1. the gas-phase ion-pair formation e⁻ + BMe2(O2CH) → BMe2⁺ + O2CH⁻ + e⁻: r2SCAN-D4//ωB97X-D3(BJ) (remark: not checked against measurements) thermochemical onset at 0 K 8.15 eV
2. gas-phase negative ion formation via e⁻ + AlHI2 → AlI2 + H⁻: r2SCAN-D4//ωB97X-D3(BJ) (remark: not checked against measurements) thermochemical onset at 0 K 2.53 eV
3. gas-phase electron-impact dissociative ionization e + SnH3(SH) → SnH3⁺ + SH + 2e: CCSD(T)//ωB97X-D3(BJ) (remark: not checked against measurements) thermochemical onset at 0 K 10.71 eV
4. gas-phase negative ion formation via e⁻ + TaCl4(OH) → TaCl3(OH) + Cl⁻: PBE0-D3(BJ)//ωB97X-D3(BJ) (remark: not checked against measurements) thermochemical onset at 0 K 0.31 eV
5. gas-phase dissociative ionization e⁻ + RhCp(PF3) → Rh(PF3) + Cp⁺ + 2 e⁻: B2GP-PLYP-D3(BJ)//ωB97X-D3(BJ) (remark: not checked against measurements; a ground state's spin is unsure) thermochemical onset at 0 K 11.33 eV
6. I-atom loss on electron ionization of gaseous WO2I2 (products: WO2I⁺ + I + 2 e⁻): r2SCAN-D4//ωB97X-D3(BJ) (remark: not checked against measurements) thermochemical onset at 0 K 12.36 eV
7. electron-impact ion-pair formation from gas-phase As(SiH3) giving SiH3⁺ + As⁻: r2SCAN-D4//ωB97X-D3(BJ) (remark: not checked against measurements) thermochemical onset at 0 K 9.93 eV
8. the gas-phase dissociative electron attachment e⁻ + ZrCl2Br → ZrClBr + Cl⁻: CCSD(T)//ωB97X-D3(BJ) (remark: not checked against measurements) thermochemical onset at 0 K 1.74 eV
9. the gas-phase ion-pair formation e⁻ + BCl(NH2) → B(NH2)⁺ + Cl⁻ + e⁻: r2SCAN-D4//ωB97X-D3(BJ) (remark: not checked against measurements) thermochemical onset at 0 K 9.21 eV
10. gas-phase DEA reaction GeHFCl + e⁻ → GeHCl⁻ + F: CCSD(T)//ωB97X-D3(BJ) (remark: not checked against measurements) thermochemical onset at 0 K 2.53 eV
11. gas-phase dissociative electron attachment e⁻ + SiH2(OMe) → SiH(OMe) + H⁻: PBE0-D3(BJ)//ωB97X-D3(BJ) (remark: not checked against measurements) thermochemical onset at 0 K 1.80 eV
12. the gas-phase ion-pair formation e⁻ + SiH2(CO) → SiH2⁻ + CO⁺ + e⁻: CCSD(T)//ωB97X-D3(BJ) (remark: not checked against measurements) thermochemical onset at 0 K 13.85 eV